Simulation summary

DFT (r2SCAN) gives Sm2US5 in Pnma (at 600 K) a 50% quantile of the κ_L-weighted phonon frequency distribution of 39 1/cm and a 90% quantile of the κ_L-weighted phonon frequency distribution of 102 1/cm. DFT (r2SCAN) gives Na1 O8 Ta3 in Ibam, No. 72 a cohesive energy with SOC of 6.87 eV atom⁻¹. DFT (r2SCAN) gives Na3AuIn2 in Fd-3m a resistivity ρ at 300 K of 76.0 μΩ cm. DFT (r2SCAN) gives Cl1 La1 O4 S1 in P2₁/c, No. 14 a root mean square displacement (RMSD) of Cl along the crystallographic a axis at 298 K of 0.104 Å, a square root of the b-axis mean-square displacement of Cl at 298 K of 0.109 Å, a r.m.s. amplitude of thermal vibration of Cl along the c-axis at T = 298 K of 0.107 Å, a root mean square displacement (RMSD) of O along the crystallographic a axis at 298 K of 0.110 Å, a square root of the b-axis mean-square displacement of O at 298 K of 0.118 Å and a r.m.s. amplitude of thermal vibration of O along the c-axis at T = 298 K of 0.133 Å. DFT (r2SCAN) gives Na3LaNd2Te6 in C2/m a fixed-lattice dE_CBM/dT at 300 K of -0.15 meV/K, a ZPR_c at fixed lattice constants of -35 meV and a phonon-induced CBM shift at T = 300 K in a fixed cell of -65 meV. DFT (r2SCAN) gives Cd1 S1 Se4 Zn4 in Imm2, No. 44 a frequency of the most intense IR-active phonon of 201 1/cm, an integrated IR intensity (strongest peak) of 375 km/mol, a total infrared absorption intensity of 1987 km/mol and a highest polar longitudinal optical phonon frequency of 326 1/cm. r²SCAN and r²SCAN+rVV10 predicts that In1 P1 S3 Se1 in P1, No. 1 (remark: signs depend on the cell's orientation) has an EO coefficient r61 of 0.48 pm/V, an EO coefficient r33 of 0.43 pm/V, an EO coefficient r21 of -0.42 pm/V, an EO coefficient r31 of 0.32 pm/V, an EO coefficient r62 of -0.21 pm/V and an EO coefficient r12 of 0.11 pm/V. r²SCAN + SOC gives ZnO in R3m (remark: The undoped crystal's own electrons and holes change the coefficient by 10 μV/K or more up to 10¹⁸ per cm³ at 900 K, and the second set's often at heavier doping and lower temperature too. Those values hang on the gap, and on giving electrons and holes the same relaxation time. r2SCAN usually makes a gap too narrow. HSE06 gives these bands a gap of 2.47 eV) an intrinsic S_aa(900 K) of -513 uV/K and a thermoelectric power of the undoped crystal parallel to the c axis at 900 K of -554 uV/K. DFT (r2SCAN) gives Cu3 F3 Mo1 O3 in R3, No. 146 a ΔH_f of -1.58 eV atom⁻¹. r²SCAN+rVV10 gives P2 Sr2 Zn1 in Ibam, No. 72 a c_v at 298 K of 0.388 kJ/(kg K). hybrid DFT (HSE06) predicts that F10 Hf2 Sr1 in C2/c, No. 15 has an ε_inf of 2.16, a refractive index of 1.47, a n_max − n_min of 0.012, a R (below E_g) of 0.036 and an electronic polarisability of 12.7 Å³ per formula unit. DFT (r2SCAN) gives Ga1 In1 N2 in I4̄2d, No. 122 (remark: signs depend on the cell's orientation) a piezoelectric constant e14 of 0.51 C/m2 and a piezoelectric constant e36 of 0.59 C/m2. DFT (r2SCAN) predicts that chalcopyrite CuInSe₂ has a pressure dependence ∂ν_i/∂P of the highest-frequency vibration of 5.8 cm-1/GPa, a Grueneisen coefficient of the highest-lying vibrational mode of 1.69, a smallest Gruneisen parameter of phonon modes at 50 cm-1 and above of -1.6 and a bulk modulus B of 61 GPa. Experiment gives it a bulk modulus of 75 GPa. DFT (r2SCAN) predicts that MgAl₂O₄ spinel (at 600 kelvin) has a 50% quantile of the κ_L-weighted phonon frequency distribution of 134 1/cm and a 90% quantile of the κ_L-weighted phonon frequency distribution of 421 1/cm. DFT (r2SCAN) gives Eu1 Sn1 in Cmcm, No. 63 a mean force-constant self-term for Eu of 57 N/m and a mean force-constant self-term for Sn of 80 N/m. DFT (r2SCAN) predicts that NbIrSn in F-43m (at 600 K) has a lattice heat conductivity of 9.6 W/(m K), a lattice thermal conductivity κ_pure of isotopically pure material of 9.7 W/(m K), a phonon thermal conductivity for a grain size of 100 nm of 6.2 W/(m K), a lattice component of thermal diffusivity of 4.7 mm²/s, an isochoric heat capacity per unit volume of 2.05 MJ/(m³ K) and a heat-capacity-weighted anharmonic linewidth (% of frequency) of 0.81. r²SCAN + SOC predicts that holes in RbCu2TaTe4 in Ama2 (remark: The undoped crystal's own electrons and holes change the coefficient by 10 μV/K or more up to 10¹⁸ per cm³ at 900 K, and the second set's often at heavier doping and lower temperature too. Those values hang on the gap, and on giving electrons and holes the same relaxation time. r2SCAN usually makes a gap too narrow. HSE06 gives these bands a gap of 1.70 eV) has a maximum PF/τ at 300 K of 7.5 ×10¹⁰ W/(m K² s), a maximum PF/τ at 600 K of 17 ×10¹⁰ W/(m K² s) and a maximum PF/τ at 900 K of 24 ×10¹⁰ W/(m K² s). r²SCAN + SOC predicts that conduction electrons in wurtzite-stannite Cu₂HgSiS₄ (remark: The undoped crystal's own electrons and holes change the coefficient by 10 μV/K or more up to 10¹⁸ per cm³ at 900 K, and the second set's often at heavier doping and lower temperature too. Those values hang on the gap, and on giving electrons and holes the same relaxation time. r2SCAN usually makes a gap too narrow. HSE06 gives these bands a gap of 1.64 eV) has a 900 K Seebeck coefficient when doped to 1e+18 carriers per cubic centimeter of -373 uV/K, a 900 K Seebeck coefficient when doped to 1e+19 carriers per cubic centimeter of -275 uV/K and a 900 K Seebeck coefficient when doped to 1e+20 carriers per cubic centimeter of -132 uV/K. DFT (r2SCAN) predicts that Al1 In3 N4 in Cm, No. 8 (at 300 kelvin) has a lattice heat conductivity of 59 W/(m K), a lattice thermal conductivity κ_pure of isotopically pure material of 59 W/(m K), a phonon thermal conductivity for a grain size of 100 nm of 19 W/(m K), a lattice component of thermal diffusivity of 27 mm²/s, an isochoric heat capacity per unit volume of 2.17 MJ/(m³ K) and a heat-capacity-weighted anharmonic linewidth (% of frequency) of 0.38. DFT (r2SCAN) gives Hf1 S2 in Fd3̄m, No. 227 a total (electronic + ionic) dielectric constant of 34.4. Measurements on Hf1 S2 (CdI2 type, P-3m1) find a static permittivity of 20.5 (in the basal plane, 298 K, infrared reflectance). r²SCAN and HSE06 gives F6 Mg1 Ta1 in C2/m, No. 12 (remark: has imaginary modes) an ε_inf of 2.03, an ε_ion of 3.37, a refractive index of 1.43, a n_max − n_min of 0.003, a R (below E_g) of 0.031 and an electronic polarisability of 7.09 Å³ per formula unit. DFT (r2SCAN) predicts that Ba1 O5 Pd1 Tb2 in P4/mbm, No. 127 (at 300 kelvin) has a lattice thermal conductivity κ_L of an individual 100 nm crystallite along the a axis of 2.5 W/(m K), a lattice contribution to the thermal conductivity along b within one grain of size 100 nm of 2.5 W/(m K) and a lattice thermal conductivity κ_L of an individual 100 nm crystallite along the c axis of 3.1 W/(m K). DFT (r2SCAN) predicts that FeGa3 in P42/mnm has a mean force-constant self-term for Fe of 261 N/m and a mean force-constant self-term for Ga of 124 N/m. DFT (r2SCAN) predicts that beta-B2O3 in Cmc21 has an upper-bound estimate of the polarization reversal barrier E_b of 226 meV/atom, an upper bound on the polar well depth of 132 meV/atom, an ideal polarisation reversal field (upper limit) of 241 MV/cm and a nonpolar reference energy per atom above the polar state of 132 meV/atom.